Simulation summary

Crystal; System; Functional; Δz of O from the topmost clean-surface atoms (positive outward) [angstrom]; Distance between O and the closest Ru atom [angstrom]; Partial charge on O from Bader analysis [e]
interstitial O atom beneath the Ru(101̄1) surface; O in its lowest-energy position at 2.15–4.3 Å depth, 1.5 atoms nm⁻²; rev-vdW-DF2; -3.49; 1.89; -0.92